First-principles data

Crystal, Symmetry, Case, Theory, Substitution energy [eV]
Lu₃TaO₇ (lutetium tantalum oxide), "C222₁, #20", "La_Lu center (7-fold site), 1-in-12 replacement", HSE06, 0.45
L10 NiFe, -, "Co_Fe center, 1-in-16 replacement", r²SCAN, -0.04